With DFT-r2SCAN, we obtain for an O atom (bonded to 1 Ga and 3 Zn; to 2 Ga and 2 Zn without the defect; 3.44 Å from the defect) at interstitial H (charge -1; as a hydroxyl; nearest metals In at 2.5 Å, Ga at 2.6 Å, In at 2.8 Å, In at 2.8 Å and Zn at 2.9 Å) in amorphous InGaZnO4 of low density (5.53 g/cm³) (remark: such values missed their lab check; a learned potential made the glass; it may ionize in a larger cell; metals trap two of the electrons, and in HSE06 such forms are almost never as stable as charge +1) an oxygen-17 quadrupolar coupling C_Q of -2.05 MHz and an electric-field-gradient (EFG) asymmetry η of 0.60.